r²SCAN predicts that Sr2Pd15Bi2 (#166) has an absorption cross section per particle volume (C_abs/V) for a small sphere immersed in water, 400 to 700 nm of 16 μm²/μm³ and an absorption cross section per particle volume (C_abs/V) for a small sphere immersed in water, 700 to 1350 nm of 4.2 μm²/μm³.
r²SCAN predicts that Sc2AlB6 (#55) has an absorption cross section per particle volume (C_abs/V) for a small sphere immersed in water, 400 to 700 nm of 16 μm²/μm³ and an absorption cross section per particle volume (C_abs/V) for a small sphere immersed in water, 700 to 1350 nm of 6.4 μm²/μm³.
r²SCAN gives Mg2In (#59) an absorption cross section per particle volume (C_abs/V) for a small sphere immersed in water, 400 to 700 nm of 6.0 μm²/μm³ and an absorption cross section per particle volume (C_abs/V) for a small sphere immersed in water, 700 to 1350 nm of 2.1 μm²/μm³.
r²SCAN predicts that Ca2MgAg4Al3 (#115) has an absorption cross section per particle volume (C_abs/V) for a small sphere immersed in water, 400 to 700 nm of 33 μm²/μm³ and an absorption cross section per particle volume (C_abs/V) for a small sphere immersed in water, 700 to 1350 nm of 3.2 μm²/μm³.
r²SCAN predicts that Ba3LaTa2O9 (#164) has an absorption cross section per particle volume (C_abs/V) for a small sphere immersed in water, 400 to 700 nm of 1.7 μm²/μm³ and an absorption cross section per particle volume (C_abs/V) for a small sphere immersed in water, 700 to 1350 nm of 16 μm²/μm³.
r²SCAN predicts that Sc2MgNi2 (#71) has an absorption cross section per particle volume (C_abs/V) for a small sphere immersed in water, 400 to 700 nm of 17 μm²/μm³ and an absorption cross section per particle volume (C_abs/V) for a small sphere immersed in water, 700 to 1350 nm of 6.4 μm²/μm³.
r²SCAN predicts that Sc4CSe3 (#139) has an absorption cross section per particle volume (C_abs/V) for a small sphere immersed in water, 400 to 700 nm of 10 μm²/μm³ and an absorption cross section per particle volume (C_abs/V) for a small sphere immersed in water, 700 to 1350 nm of 18 μm²/μm³.
r²SCAN predicts that ZrV2P (Cmcm) has an absorption cross section per particle volume (C_abs/V) for a small sphere immersed in water, 400 to 700 nm of 12 μm²/μm³ and an absorption cross section per particle volume (C_abs/V) for a small sphere immersed in water, 700 to 1350 nm of 4.3 μm²/μm³.